Simulation summary

Crystal & Functional & Nonradiative hole capture barrier [eV] \\
\hline
GaN:Zn & VASP (PBE+U) & 0.0383 \\